First-principles data

Calculations on Y2TaS5 (Pnma) with r2SCAN+rVV10 (remark: the magnetic order is undecided) yield a lead of parallel spins over the best other order of 1.5 meV per magnetic atom. Calculations on PtTiTe4 (P2/m) with r2SCAN (remark: the magnetic order is undecided) yield a net moment of 0.0 μB per atom. With PET-OMat, harmonic, on a structure that the potential relaxed and DFT didn't, we obtain for Ba2SmMgN3 (Cm) a lowest optical phonon at Γ (negative if imaginary) by a learned potential of 45 cm⁻¹, a highest phonon at Γ without the LO shift by a learned potential of 509 cm⁻¹, a lowest phonon among the waves that double the cell (negative if imaginary) by a learned potential of -13 cm⁻¹ and a top of the phonon spectrum by a learned potential of 553 cm⁻¹. Calculations on WGaSi (Pbcm) with r2SCAN yield a density of 9.85 g/cm³, an energy above competing phases of 116 meV/atom, a cohesive energy of 5.24 eV/atom and a states at Fermi level of 0.40 per eV per atom. Calculations on Li2CoNi6Ga3 (P-3m1) with r2SCAN yield a density of 7.77 g/cm³, an energy above competing phases of 23 meV/atom, a cohesive energy of 3.96 eV/atom and a states at Fermi level of 0.40 per eV per atom. With r2SCAN, we obtain for ErRuO4 (P-1) (remark: 4f moments left out) a net moment of 0.0 μB per atom. With r2SCAN, we obtain for a (10-1)-oriented Co3NiAlSi3 surface (P21) (no spin) a work function of 4.8 eV. Calculations on Tl3In2O5(OH)5 (Pmn21) with r2SCAN+rVV10 yield a bulk modulus of 122 GPa. Calculations on TcFeCo2 (Cmcm) with PBEsol yield a shear modulus of 162 GPa and a Young's modulus of 410 GPa. With r2SCAN, we obtain for TiTaC2 (R-3m) a net moment of 0.0 μB per atom. With r2SCAN, we obtain for InZr3N5 (P63/mmc) a volume of 12 Å³ per atom. With r2SCAN, we obtain for Ca3LaGaSb4 (P21/m) (remark: without spin-orbit coupling) a theoretical band gap of 0.1 eV. With HSE06, we obtain for K3Sr7V3O12(SO4)3F2 (P3) a net moment of 0.0 μB per atom. Calculations on a (110)-oriented Mn2CuAl surface (P4/mmm) with r2SCAN yield a surface energy of 1.6 J/m². Calculations on MgAl2TeSe3 (P2/m) with r2SCAN+rVV10 yield an energy of formation of -1.0 eV per atom. Calculations on Cu2HfO3 (C2/c) with r2SCAN yield a density of 7.55 g/cm³, an energy above competing phases of 186 meV/atom and a cohesive energy of 5.75 eV/atom. With r2SCAN+rVV10, we obtain for V3Se5 (C2/m) a largest atomic moment of 1.74 μB, a magnetisation of 0.31 T, a size of the spin polarisation at Fermi level of 97 % and a lead of parallel spins over the best other order of 9 meV per magnetic atom. Calculations on LiCuFe3Se4 (P-43m) with HSE06 yield a theoretical least direct gap of 2.57 eV. With r2SCAN, we obtain for Ti9PbSi2C6 (R3m) a volume of 13 Å³ per atom. With r2SCAN+DMFT at 600 K with a fixed double counting, paramagnetic, we obtain for Co4Ge5 (Pnma) a paramagnet's gap by DMFT of 0.0 eV, a mass enhancement by DMFT of 1.40, an electronic heat capacity coefficient γ by DMFT, per formula unit of 17.4 mJ/(mol K²), a largest instantaneous local moment along one axis by DMFT of 1.38 μB and a paramagnet's largest lasting local moment along one axis by DMFT of 0.23 μB. With PBEsol, we obtain for a (031)-oriented Ti3BO surface (Pnma) a surface energy of 2.4 J/m². Calculations on LiGeTe2 (R-3m) with r2SCAN+rVV10 yield a volume of 25 Å³ per atom. Calculations on Ba2CaY2C3 (P21/m) with r2SCAN yield an energy of formation of -0.2 eV per atom. Calculations on CuNi2O3 (C2/c) with r2SCAN+U yield a net moment of 0.0 μB per atom.